HISS predicts that Ga-site Tc in InGaZnO4 (IGZO) in P2/m (with its cations ordered, net spin 1 μB at charge +3 and 2 μB at charge +2) (remark: such values missed their lab check) has an E_rel (q = +3, from the q = +2 geometry) of 1.04 eV, an electron–phonon coupling strength (Huang–Rhys factor) in charge state +3, from the geometry of charge state +2 of 26, an accepting-mode phonon energy ħΩ for charge state +3, along the +3/+2 configuration coordinate of 35 meV, an E_rel (q = +2, from the q = +3 geometry) of 1.12 eV, an electron–phonon coupling strength (Huang–Rhys factor) in charge state +2, from the geometry of charge state +3 of 28 and an accepting-mode phonon energy ħΩ for charge state +2, along the +3/+2 configuration coordinate of 36 meV.

r2SCAN predicts that a Mg–H defect pair (Mg_Si–H_i) in α-quartz silica in P3_221 (net spin 1 μB at charge -2 and 0 μB at charge -3) (remark: one charge is never the lowest (negative U); the pair isn't bound at some charges; an unsure charge correction; such values missed their lab check) has an E_rel (q = -2, from the q = -3 geometry) of 2.64 eV and an E_rel (q = -3, from the q = -2 geometry) of 2.96 eV.

HSE06 predicts that S on C's site in 4H-SiC in P63mc (on the hexagonal site of C, net spin 0 μB at charge +2 and 1 μB at charge +1) (remark: such values missed their lab check) has an E_rel (q = +2, from the q = +1 geometry) of 0.61 eV, an electron–phonon coupling strength (Huang–Rhys factor) in charge state +2, from the geometry of charge state +1 of 10, an accepting-mode phonon energy ħΩ for charge state +2, along the +2/+1 configuration coordinate of 54 meV, an accepting-mode phonon energy ħΩ for charge state +1, along the +2/+1 configuration coordinate of 40 meV and a FWHM at 0 K of the luminescence from hole capture by a centre of charge +1 of 0.50 eV.

r2SCAN gives an Ir interstitial in m-hafnia (net spin 0 μB at charge +3 and 1 μB at charge +2) (remark: a lower electronic state was found; such values missed their lab check) an E_rel (q = +3, from the q = +2 geometry) of 1.60 eV, an electron–phonon coupling strength (Huang–Rhys factor) in charge state +3, from the geometry of charge state +2 of 40, an accepting-mode phonon energy ħΩ for charge state +3, along the +3/+2 configuration coordinate of 35 meV, an E_rel (q = +2, from the q = +3 geometry) of 2.36 eV, an electron–phonon coupling strength (Huang–Rhys factor) in charge state +2, from the geometry of charge state +3 of 60 and an accepting-mode phonon energy ħΩ for charge state +2, along the +3/+2 configuration coordinate of 37 meV.

HISS gives Ga-site Ru in wurtzite gallium nitride (net spin 1 μB at charge 0 and 2 μB at charge -1, in a metastable form at charge -1) (remark: a lower electronic state was found; such values missed their lab check) an E_rel (q = 0, from the q = -1 geometry) of 0.71 eV, an electron–phonon coupling strength (Huang–Rhys factor) in charge state 0, from the geometry of charge state -1 of 13, an accepting-mode phonon energy ħΩ for charge state 0, along the 0/-1 configuration coordinate of 51 meV, an E_rel (q = -1, from the q = 0 geometry) of 0.72 eV, an electron–phonon coupling strength (Huang–Rhys factor) in charge state -1, from the geometry of charge state 0 of 13 and an accepting-mode phonon energy ħΩ for charge state -1, along the 0/-1 configuration coordinate of 48 meV.

r2SCAN gives Zn on La's site in hexagonal La2O3 in P-3m1 (net spin 2 μB at charge +1 and 1 μB at charge 0) (remark: the same atoms are lower as another defect; such values missed their lab check) an E_rel (q = 0, from the q = +1 geometry) of 0.84 eV.

HSE06 gives O-site P in periclase (magnesium oxide) (net spin 1 μB at charge +4 and 0 μB at charge +3) (remark: it has rearranged away from the named sites; one charge is never the lowest (negative U); an unsure charge correction; such values missed their lab check) an E_rel (q = +4, from the q = +3 geometry) of 1.22 eV, an electron–phonon coupling strength (Huang–Rhys factor) in charge state +4, from the geometry of charge state +3 of 19, an accepting-mode phonon energy ħΩ for charge state +4, along the +4/+3 configuration coordinate of 58 meV, an E_rel (q = +3, from the q = +4 geometry) of 1.30 eV, an electron–phonon coupling strength (Huang–Rhys factor) in charge state +3, from the geometry of charge state +4 of 20 and an accepting-mode phonon energy ħΩ for charge state +3, along the +4/+3 configuration coordinate of 59 meV.

HSE06 predicts that O on N's site in BN in F-43m (net spin 0 μB at charge +1 and 1 μB at charge 0) (remark: one charge is never the lowest (negative U); from an extrapolated curve; such values missed their lab check) has an E_rel (q = 0, from the q = +1 geometry) of 0.89 eV and an electron–phonon coupling strength (Huang–Rhys factor) in charge state 0, from the geometry of charge state +1 of 13.

r2SCAN gives a H interstitial in beta-silicon nitride in P6_3/m (net spin 0 μB at charge +1 and 1 μB at charge 0, in a metastable form at charge 0) (remark: one charge is never the lowest (negative U); from an extrapolated curve; such values missed their lab check) an E_rel (q = 0, from the q = +1 geometry) of 1.21 eV and an electron–phonon coupling strength (Huang–Rhys factor) in charge state 0, from the geometry of charge state +1 of 22.

DD-r²SCAN predicts that interstitial Cd in diamond cubic Si in Fd-3m (net spin 0 μB at charge +2 and 1 μB at charge +1) (remark: one charge is never the lowest (negative U); such values missed their lab check) has an E_rel (q = +2, from the q = +1 geometry) of 0.01 eV, an electron–phonon coupling strength (Huang–Rhys factor) in charge state +2, from the geometry of charge state +1 of 0.33, an accepting-mode phonon energy ħΩ for charge state +2, along the +2/+1 configuration coordinate of 32 meV, an E_rel (q = +1, from the q = +2 geometry) of 0.01 eV, an electron–phonon coupling strength (Huang–Rhys factor) in charge state +1, from the geometry of charge state +2 of 0.32 and an accepting-mode phonon energy ħΩ for charge state +1, along the +2/+1 configuration coordinate of 32 meV.

HISS predicts that N-site Ge in wurtzite aluminum nitride in P6_3mc (net spin 1 μB at charge 0 and 0 μB at charge -1) (remark: such values missed their lab check) has an E_rel (q = 0, from the q = -1 geometry) of 0.75 eV, an electron–phonon coupling strength (Huang–Rhys factor) in charge state 0, from the geometry of charge state -1 of 14, an accepting-mode phonon energy ħΩ for charge state 0, along the 0/-1 configuration coordinate of 44 meV, an E_rel (q = -1, from the q = 0 geometry) of 0.76 eV, an electron–phonon coupling strength (Huang–Rhys factor) in charge state -1, from the geometry of charge state 0 of 14 and an accepting-mode phonon energy ħΩ for charge state -1, along the 0/-1 configuration coordinate of 45 meV.

HISS predicts that a vacancy–F defect pair (V_Ge–F_i) in diamond-cubic germanium in Fd-3m (net spin 0 μB at charge +1 and 1 μB at charge 0) (remark: such values missed their lab check) has an E_rel (q = +1, from the q = 0 geometry) of 0.20 eV, an electron–phonon coupling strength (Huang–Rhys factor) in charge state +1, from the geometry of charge state 0 of 17, an accepting-mode phonon energy ħΩ for charge state +1, along the +1/0 configuration coordinate of 12 meV, an E_rel (q = 0, from the q = +1 geometry) of 0.15 eV, an electron–phonon coupling strength (Huang–Rhys factor) in charge state 0, from the geometry of charge state +1 of 13 and an accepting-mode phonon energy ħΩ for charge state 0, along the +1/0 configuration coordinate of 11 meV.

HISS gives O-site S in α-aluminum oxide (net spin 0 μB at charge +4 and 1 μB at charge +3) (remark: it has rearranged away from the named sites; one charge is never the lowest (negative U); an unsure charge correction; such values missed their lab check) an E_rel (q = +4, from the q = +3 geometry) of 3.06 eV, an electron–phonon coupling strength (Huang–Rhys factor) in charge state +4, from the geometry of charge state +3 of 48, an accepting-mode phonon energy ħΩ for charge state +4, along the +4/+3 configuration coordinate of 60 meV, an E_rel (q = +3, from the q = +4 geometry) of 2.40 eV, an electron–phonon coupling strength (Huang–Rhys factor) in charge state +3, from the geometry of charge state +4 of 53 and an accepting-mode phonon energy ħΩ for charge state +3, along the +4/+3 configuration coordinate of 41 meV.

r2SCAN gives Ga-site Cr in β-gallium(III) oxide in C2/m (on the Ga site with 6 O neighbours at a mean 2.00 Å, net spin 2 μB at charge +1 and 3 μB at charge 0) (remark: such values missed their lab check) an E_rel (q = +1, from the q = 0 geometry) of 0.76 eV, an electron–phonon coupling strength (Huang–Rhys factor) in charge state +1, from the geometry of charge state 0 of 13, an accepting-mode phonon energy ħΩ for charge state +1, along the +1/0 configuration coordinate of 52 meV, an E_rel (q = 0, from the q = +1 geometry) of 0.85 eV, an electron–phonon coupling strength (Huang–Rhys factor) in charge state 0, from the geometry of charge state +1 of 14 and an accepting-mode phonon energy ħΩ for charge state 0, along the +1/0 configuration coordinate of 53 meV.

HISS predicts that a vacancy of Hf in HfSiO4 in I41/amd (net spin 1 μB at charge -1 and 0 μB at charge -2) (remark: one charge is never the lowest (negative U); such values missed their lab check) has an E_rel (q = -1, from the q = -2 geometry) of 1.59 eV, an electron–phonon coupling strength (Huang–Rhys factor) in charge state -1, from the geometry of charge state -2 of 38, an accepting-mode phonon energy ħΩ for charge state -1, along the -1/-2 configuration coordinate of 37 meV, an E_rel (q = -2, from the q = -1 geometry) of 1.69 eV, an electron–phonon coupling strength (Huang–Rhys factor) in charge state -2, from the geometry of charge state -1 of 35 and an accepting-mode phonon energy ħΩ for charge state -2, along the -1/-2 configuration coordinate of 44 meV.

r2SCAN gives a vacancy on the As sublattice in zinc-blende gallium arsenide (net spin 1 μB at charge 0 and 0 μB at charge -1) (remark: one charge is never the lowest (negative U); such values missed their lab check) an E_rel (q = -1, from the q = 0 geometry) of 0.64 eV.

HISS predicts that In-site Be in bixbyite indium(III) oxide (on the In site with 6 O neighbours at a mean 2.19 Å, net spin 2 μB at charge +1 and 1 μB at charge 0) (remark: the same atoms are lower as another defect; such values missed their lab check) has an E_rel (q = +1, from the q = 0 geometry) of 1.22 eV, an electron–phonon coupling strength (Huang–Rhys factor) in charge state +1, from the geometry of charge state 0 of 39, an accepting-mode phonon energy ħΩ for charge state +1, along the +1/0 configuration coordinate of 27 meV, an E_rel (q = 0, from the q = +1 geometry) of 1.30 eV, an electron–phonon coupling strength (Huang–Rhys factor) in charge state 0, from the geometry of charge state +1 of 38 and an accepting-mode phonon energy ħΩ for charge state 0, along the +1/0 configuration coordinate of 31 meV.

HSE06 predicts that a vacancy on the Zr sublattice in ordered Hf0.5Zr0.5O2 in Pc (net spin 0 μB at charge -2 and 1 μB at charge -3, in a metastable form at charge -2) (remark: a lower electronic state was found; one charge is never the lowest (negative U); such values missed their lab check) has an E_rel (q = -2, from the q = -3 geometry) of 2.36 eV, an electron–phonon coupling strength (Huang–Rhys factor) in charge state -2, from the geometry of charge state -3 of 43, an accepting-mode phonon energy ħΩ for charge state -2, along the -2/-3 configuration coordinate of 52 meV and an accepting-mode phonon energy ħΩ for charge state -3, along the -2/-3 configuration coordinate of 29 meV.